Computed values

| formula | space group | case | functional | remark | result | experiment |
|---|---|---|---|---|---|---|
| V2O3 | R-3m | -1.6% equibiaxial strain in (0001) | PBEsol | - | unit-cell edge length a 5.928 angstrom; cell parameter along the c axis 9.080 angstrom; density ρ 2.702 g/cm3; mean NN distance 1.746 angstrom; minimum first-shell coordination distance d_min of V 1.746 angstrom; largest V–ligand distance in the first coordination shell 1.746 angstrom | unstrained V2O3 (corundum, R-3c): density = 4.87 g/cm³ (given as specific gravity) |
| K2PdC2 | P-3m1 | -2.25% equibiaxial strain in (10-10) | PET-OMAD-S (machine-learned potential) | - | atomic volume 23 Å³/atom | - |
| Al2SeS | P-6m2 | - | PBE+D3(BJ) | - | second-order elastic constant C13 9.55 GPa; second-order elastic constant C33 37.33 GPa; second-order elastic constant C44 8.54 GPa; polycrystalline Poisson's ratio ν (Hill average) 0.251 | - |
| ZrNbSiGe | Pmmm | - | PET-OMAD-S (machine-learned potential) | - | atomic volume 17 Å³/atom | - |
| ordered Ba0.5Ca0.5TiO3 | P4/mmm | +2% strain applied along the [001] axis | r²SCANh | - | calculated direct band gap 3.069 eV | - |
| ordered LiTa0.5Nb0.5O3 | C2 | (100)-plane biaxial strain: +2%, cell clamped out of plane | PBEsol | doubtful | average electron effective mass 3.79 m0 | - |
| SrMgGe | F-43m | - | SevenNet-l3i5 (machine-learned potential) | - | Voigt–Reuss–Hill shear modulus 14.55 GPa; isotropic Young's modulus in the Voigt–Reuss–Hill (VRH) scheme 38.84 GPa; second-order elastic constant C11 71.93 GPa; second-order elastic constant C12 22.82 GPa; second-order elastic constant C44 10.10 GPa; polycrystalline Poisson's ratio ν (Hill average) 0.335 | - |
| Li2HgI4 | I-4 | - | PET-OMat-S+D3(BJ) (machine-learned potential) | - | ΔHf -1.1 eV per atom | - |
| InGaO3 | R3c | -0.8% equibiaxial strain in (0001) | PET-MAD-S 1.6 (machine-learned potential) | without LO-TO splitting | highest Γ-point phonon frequency 668 cm-1 | - |
| Pb2SnTiO6 | Pm | - | r2SCAN | doubtful: it includes the strain energy of another functional's geometry | ΔHf -2.1 eV per atom | - |
| ScBiAl2O6 | P-3m1 | - | MACE-MPA-0 (machine-learned potential) | - | incompressibility 165 GPa | - |
| Hf3Ta3Al6C10 | P-3m1 | - | PBEsol | - | atomic volume 11 Å³/atom | - |